Calculated properties

compound & symmetry & case & theory & remark & result \\
\hline
SrZnSbF & P4/nmm & neutral F vacancy, 32-atom cell & r²SCAN+D3(BJ)-ATM & doubtful: the moment doesn't fit the electron count, so bands are partly filled on this k-mesh & theoretical gap between filled and empty levels 0.000 eV \\
Cd5ZnS4Te2 & P3m1 & neutral Cd vacancy (site 4 of 5), 36-atom cell & DFT (LDA) & - & theoretical gap between filled and empty levels 0.000 eV \\
orthorhombic CrLaS3 & Pnma & P-for-S substitution (next to 2 Cr), 1 of 24 replaced & BEEF-vdW & - & theoretical gap between filled and empty levels 0.031 eV \\
cubic AlCoMn2 & F-43m & Mg-for-Mn substitution (next to 4 Co and 4 Mn), 1 of 16 replaced & hybrid DFT (HSE06) & doubtful: the moment doesn't fit the electron count, so bands are partly filled on this k-mesh & theoretical gap between filled and empty levels 0.000 eV; net spin moment of the cell 62.01 μB; largest spin moment on one atom 3.756 μB \\